First-principles data

With HSE06, we obtain for Pb2CdS2Se (P1) a computed smallest direct gap of 1.708 eV and a hole mass (harmonic mean over directions) of 0.513 m_e.

With PBEsol+D3(BJ)+SOC, we obtain for Br substituting for I in a sheet of ThNI (12.5% Br) an ionization potential of 5.6 eV.

With HSE06, we obtain for the (001) surface of SrPd4Bi2 (P42/mnm) (10.9 Å film) (remark: doubtful: it includes the strain energy of another functional's geometry) a surface energy of 0.9 J/m².

With DD-r2SCANH, we obtain for a neutral Mg antisite on the Cd site in Zn2CdMgO4 (Cmmm) (32-atom supercell) a computed widest gap near the Fermi level of 3.501 eV and a computed gap between filled and empty levels of 3.501 eV.

With r²SCAN, we obtain for Ga2InP3 (100) (C2) (film 11.8 angstroms in thickness) an electron affinity of 3.9 eV.

With HSE06, we obtain for Zn2Pd3AgCa4 (C2) a computed band gap of 0.0 eV.

With optPBE-vdW, we obtain for a Zr dopant on a Bi site in eulytine (bismuth orthosilicate) (substituted fraction x = 1/8) a net spin moment of the cell of 0.997 μB and a largest spin moment on one atom of 0.505 μB.

With r²SCAN, we obtain for a Lu dopant on a Hf site in cotunnite hafnium dioxide (Pnma) (substituted fraction x = 1/8) (remark: doubtful: the moment doesn't fit the electron count, so bands are partly filled on this k-mesh) a net spin moment of the cell of 0.680 μB and a largest spin moment on one atom of 0.084 μB.

With PBEsol+DMFT, we obtain for Ti2FeLiO6 (R3) (remark: not the ground state) a largest lasting moment of a d shell in the paramagnet of 4.665 μB and a largest instantaneous moment of a d shell of 4.699 μB.

With PBEsol, we obtain for CaMg3Zn8 (Cm) a density of states within about 0.4 eV of the Fermi level of 0.305 states/eV per atom.

Calculations on the (100) surface of Cu2NiAsS4 (I-42m) (13.0 Å film) with HISS yield a work function of 5.6 eV.

Calculations on a neutral Mg antisite on the Sn site (site 3 of 3) in Sn4Pt3La2Mg (P-4m2) (30-atom supercell, referenced to the pure elements) with HSE06 (remark: doubtful: it includes the strain energy of another functional's geometry) yield a formation energy of 1.2 eV.

Calculations on the neutral B interstitial in AuCo2Se4 (I41/amd) (28-atom supercell, referenced to the pure elements) with HSE06 (remark: doubtful: it includes the strain energy of another functional's geometry) yield a formation energy of 1.8 eV.

Calculations on Bi2Y3S (P-3m1) with PBEsol yield a density of states within about 0.4 eV of the Fermi level of 0.336 states/eV per atom.

Calculations on a sheet of Hf2PtSe3Te3 (Cm) (1 layer) with vdW-DF2 (remark: doubtful: the cells may differ in a second way, such as a distortion that only some of them made, so their differences needn't come from the stated change) yield an electron affinity of 4.7 eV.

Calculations on the (110) surface of InHBr (C2/m) (12.7 Å film) with PBEsol (remark: doubtful: the cells may differ in a second way, such as a distortion that only some of them made, so their differences needn't come from the stated change) yield a surface energy of 0.1 J/m².

Calculations on Cd5PbS3Se3 (Cm) with PBEsol yield a computed widest gap near the Fermi level of 0.763 eV and a computed gap between filled and empty levels of 0.763 eV.

Calculations on the (100) surface of PrCu2Sn2 (P4/nmm) (4.4 Å film) with PBEsol yield a density of states within about 0.2 eV of the Fermi level of 1.854 states/eV per atom, a spin polarisation near the Fermi level of 70.84 % and a largest spin moment on one atom of 2.194 μB.

Calculations on the (100) surface of WRhNi6 (I4/mmm) (9.1 Å film) with HSE06 (remark: doubtful) yield a work function of 4.5 eV.

With rVV10, we obtain for TiWZr2Te8 (P-1) a density of states within about 0.4 eV of the Fermi level of 0.593 states/eV per atom.

Calculations on a neutral Pd antisite on the Pt site in Pd7Pt2 (P-62m) (27-atom supercell) with r²SCAN yield a mean outward shift of the defect site's first shell of neighbours of 0.003 Å and a largest shift of a host atom of 0.009 Å.

Calculations on TlGdSe2 (11-20) (R-3m) (film 8.3 angstroms in thickness) with r²SCAN yield an ionization potential of 4.6 eV.

With HSE06, we obtain for AuMgSr2 (110) (P4/mmm) (film 10.8 angstroms in thickness) a work function of 2.6 eV.

With PBEsol, we obtain for a neutral Al antisite on the As site in zinc-blende aluminium arsenide (54-atom supercell) a net spin moment of the cell of 2 μB and a largest spin moment on one atom of 0.197 μB.